DFT results

Crystal	Space group	Method	Result	experiment
RuBe	Pm-3m, #221	r2SCAN+rVV10	atomic volume 10.6 Å^3/atom	-
CuZn2InSe4	I-42m	r2SCANh	calculated energy band gap 1.38 eV	-
AlV2O5	Fdd2, #43	r2SCAN+U	crystallographic density D_x 3.78 g/cm³; decomposition energy ΔE_d (compound minus competing phases) 95 meV atom⁻¹	-
K2AlF5	P4/mmm	DFT (r2SCAN)	crystallographic density D_x 2.59 g/cm³; atomisation energy per atom 4.73 eV per atom	K2AlF5 (K2AlF5-3, orthorhombic Pbcn): density 2.97 g/cm³ (single crystal, 293 K, X-ray density, single-crystal X-ray diffraction)